Crystal & Symmetry & Method & Result & lab value \\
\hline
In2ZrI6 & P4/mnc & r2SCAN+rVV10 & density 5.13 g/cm³; energy above competing phases 30 meV/atom; cohesive energy 3.03 eV/atom & - \\
CaEr2O4 & Fd-3m & r2SCAN meta-GGA & density 6.80 g/cm³; energy above competing phases 48 meV/atom & - \\
RbLu(O2)2 & #122 & r2SCAN meta-GGA & density 5.75 g/cm³; energy above competing phases 122 meV/atom; cohesive energy 4.70 eV/atom & - \\
Ba3UAs4 & #217 & DFT (PBE) & density 6.15 g/cm³; energy above competing phases 329 meV/atom; cohesive energy 3.65 eV/atom; states at Fermi level 0.67 per eV per atom & - \\
BeAl2O4 & #164 & r2SCAN meta-GGA & density 3.68 g/cm³; energy above competing phases 60 meV/atom; cohesive energy 6.36 eV/atom & BeAl2O4 (chrysoberyl, Pnma): density = 3.65 g/cm³ \\
K2CaCrCl6 & #2 & r2SCAN+rVV10 & density 2.51 g/cm³; energy above competing phases 10 meV/atom; cohesive energy 3.79 eV/atom & - \\
CaSeO3 & Pnma & DFT (PBE) & density 3.70 g/cm³; energy above competing phases 12 meV/atom; cohesive energy 4.65 eV/atom & - \\
CuS2 & #58 & r2SCAN meta-GGA & density 4.32 g/cm³; energy above competing phases 2 meV/atom; cohesive energy 3.46 eV/atom; states at Fermi level 0.42 per eV per atom & CuS2 (pyrite type, Pa-3): density = 4.24 g/cm³ \\